DFT results

orthorhombic WTa (space group Cmmm), biaxial ε_∥ = -2.4%, (100) plane
functional: DFT-PBE
volume: 16.6 Å3/atom

trigonal ordered In₀.₅Ga₀.₅Te (space group P-3m1)
functional: PBE+D3(BJ)
density: 5.602 g/cc
average nearest-neighbor distance ⟨d_NN⟩: 2.696 Å
lattice constant a: 4.188 Å
c-axis lattice parameter: 34.32 Å
average nearest-neighbor distance at the 3-coordinate Te site: 2.774 Å

monoclinic CuAuZr₂Hf₂ (space group C2/m), biaxial ε_∥ = -4.5%, (010) plane
functional: DFT-PBEsol
volume: 18.5 Å3/atom

sulvanite-type copper tantalum selenide (space group P-43m)
functional: DFT-PBEsol
remark: without LO-TO splitting
maximum zone-center phonon frequency (no LO-TO splitting): 279 cm⁻¹